DFT results

single adatom of Mo on Cu(111) with one quarter of its top-layer sites taken by Sn by r2SCAN+rVV10 (remark: functionals disagree on its spin; the added element's arrangement is assumed) -> shortest distance to an Cu atom at the most stable adsorption site 2.59 angstrom, h_ad at the global-minimum site (zero at the clean surface's outermost atom) 1.34 angstrom, Bader charge at the most stable site 0.42 e, adatom local spin magnetic moment, magnitude, by Hirshfeld analysis at the energetically most favourable site 3.65 μ_B